First-principles data

compound, symmetry, case, theory, remark, calculated band gap [eV], expt.
Ga4SbAs2P, P-42m, -, HSE06@PBE, -, 0.83, -
NiAs-type chromium monotelluride, -, +0.75% [11-20]/[0001] shear strain, PBE, -, 0.00, "unstrained CrTe (B8_1 (NiAs type), P63/mmc): band gap = 0 eV (metallic, no gap)"
YInAl2N4, Cm, fixed YInGa2N4 cell, r²SCAN, -, 2.03, -
ordered Ga0.5Al0.5N, P3m1, -, HSE06@PBE, -, 4.22, -
AuGa3, Amm2, +4.5% [010]/[100] shear strain, PBE, -, 0.00, -
WMoS3Te, P3m1, -, PBE0@PBE, -, 1.57, -
ordered Sc0.75Al0.25N, Pm, "(010) biaxial strain, ε_∥ = -3%, ε_⊥ = 0", SCAN, -, 1.13, -
gamma-cuprous bromide, -, -, GW (G0W0 from PBE), -, 0.96, "band gap = 3.05 eV (zinc blende, 298 K)"
ScYAl2O6, R32, at 4.5 GPa, PBEsol, -, 4.14, -
Al2SeS, R3m, +2.4% biaxial strain in the (0001) plane, PBE0, -, 2.47, -
cubic BTO, Pm-3m, -, GW (G0W0 from PBE), -, 3.05, "band gap = 3.41 eV (thermal gap from high-temperature equilibrium conductivity (above 600 C), conductivity minimum vs PO2)"
MnCoPd3Pt3, Pmm2, -, r²SCAN, -, 0.00, -
SnSi2CGe2, P3m1, under uniaxial strain of -2% in the [0001] direction, r²SCAN, -, 0.00, -
WSb2, Pnnm, -, WC, -, 0.00, -
Sc2Ge2Te5, P-3m1, -, TASK, -, 0.78, -
Mg8S4Se3Te, P3m1, "+2.25% biaxial strain in the (0001) plane, other dimensions held", HSE06@PBE, -, 2.02, -
Ag3Cd, P63/mmc, +1.5% uniaxial strain along [0001], PBE, -, 0.00, -
FeCoSn2, P2/m, -, r²SCAN, -, 0.00, -
ordered Sn0.5Ge0.5O, I4mm, -, SCAN, -, 0.57, -
Ba3ZrSn2O9, P-3m1, -, HSE06, -, 4.58, -
Ta2NbC3, Ima2, fixed Ta2NbN3 cell, LDA, -, 0.00, -
Ni2AlO4, I41/amd, -, HSEsol, not the ground state, 0.00, -
BiYAl2O6, I-42m, at 4 GPa, LAK, -, 3.54, -
ordered In0.75Sc0.25N, P-43m, -, HSE06, -, 1.88, -
In3Ga4AlSe8, P3m1, -, HSE06@PBE, -, 1.30, -
TiSi2O6, C222, pressurized to 3 GPa, PBEsol, -, 4.38, -
WSeTe, P-6m2, -, HSE06@PBE, -, 1.14, -
cubic BZO, -, fixed SrZrO3 cell, PBEsol, -, 3.24, "unstrained BaZrO3 (cubic perovskite, Pm-3m): band gap = 5.3 eV"
Nb4AlC3, P63/mmc, under uniaxial strain of -1.5% in the [1-100] direction, PBEsol, -, 0.00, "unstrained Nb4AlC3 (Ti4AlN3 type, P63/mmc): band gap = 0 eV (metallic, no gap)"
NaBiTi2O6, P4/mmm, -, HSE06, -, 3.41, "Na0.5Bi0.5TiO3 (alloy, R3c): optical gap = 3.03 eV (ceramic, UV-visible)"
TiSnS3Se, P3m1, -, HSE06, -, 0.79, -
ordered Hf0.5Zr0.5S2, Cmmm, -, GW (G0W0 from PBE), -, 1.05, -